| formula | symmetry | system | method | result |
|---|---|---|---|---|
| NaYTl2Cl6 | R-3 | (11-20)-oriented surface, 7.5 Å film | SOGGA | ionisation energy 6.55 eV |
| La2Hf3O9 | I23 | Vac_Hf (q = 0), 28-atom cell | DFT-PBEsol | M_tot per cell 4 Bohr magnetons; maximum site-projected spin moment 0.653 Bohr magnetons |
| niobium ditelluride (NbTe2) | P-6m2 | isolated sheet, 1 layer | rVV10 | energy of cleavage 0.53 J/m2 |
| Zr2ZnN | R-3m | (11-20) surface, 4.9 Å film | DFT-PBEsol | E_vac − E_F 3.54 eV |